First-principles data

HSE06 run on Y2NiRh [Pmma], 1/1 SL finished: mean density of states in a window of roughly ±0.4 eV centred on EF = 0.420 states/eV per atom
optB88-vdW run on Ti2RuIr [Fm-3m] finished: mean density of states in a window of roughly ±0.4 eV centred on EF = 1.229 states/eV per atom